Within HSE06 on r2SCAN geometries, an O atom (bonded to 3 Ga; 2.78 Å from the defect) at an O vacancy (charge +2; the missing O was bonded to 3 Ga; nearest metals Ga at 1.8 Å, Ga at 2.3 Å, Ga at 2.4 Å, Ga at 2.5 Å and In at 3.5 Å) in indium gallium oxide (amorphous, 1 In per 5 Ga) (remark: such values missed their lab check; a learned potential made the glass) is found to have a nuclear quadrupole coupling constant C_Q of ¹⁷O of 4.46 MHz.